First-principles data

Calculations on HfCuSn (P63mc) with DFT-PBE yield a modulus of elasticity in shear of 59 GPa and a modulus of elasticity of 150 GPa. Calculations on LiAcSi (P63/mmc) with DFT (r2SCAN) yield a modulus of elasticity in shear of 40.2 GPa and a modulus of elasticity of 96 GPa. Calculations on Pt5Ga3 (Cmmm) with DFT (r2SCAN) yield a modulus of elasticity in shear of 51 GPa and a modulus of elasticity of 142 GPa. With DFT (r2SCAN), we obtain for LuPt3O4 (Pm-3n) (no spin) a modulus of elasticity in shear of 12.5 GPa and a modulus of elasticity of 36.9 GPa. As measured, SnO2 (P42/mnm) has a shear modulus of 101.8 GPa (rutile) and a Young's modulus of 230 GPa (typical, dense ceramic). With r²SCAN+rVV10, we obtain for rutile SnO2 a modulus of elasticity in shear of 98 GPa and a modulus of elasticity of 256 GPa. With DFT (r2SCAN), we obtain for BaCa(CO3)2 (R-3) a modulus of elasticity in shear of 22 GPa and a modulus of elasticity of 60 GPa. With DFT (r2SCAN), we obtain for Ta3V2WSi (Cmm2) a modulus of elasticity in shear of 88 GPa and a modulus of elasticity of 234 GPa. With DFT-PBE, we obtain for PrIrPtB (P3212) a modulus of elasticity in shear of 42 GPa and a modulus of elasticity of 116 GPa. Calculations on FeAsO4 (I-4) with r²SCAN+U yield a modulus of elasticity in shear of 10.5 GPa and a modulus of elasticity of 26 GPa. With r²SCAN+rVV10, we obtain for Cs2PbSnTe4 (I-42m) a modulus of elasticity in shear of 7 GPa and a modulus of elasticity of 18 GPa. Calculations on C14 Laves phase GdOs2 with DFT (r2SCAN) yield a modulus of elasticity in shear of 48 GPa and a modulus of elasticity of 133 GPa. With r²SCAN+rVV10, we obtain for Cs2KBiCl6 (P21/c) a modulus of elasticity in shear of 6 GPa and a modulus of elasticity of 16 GPa.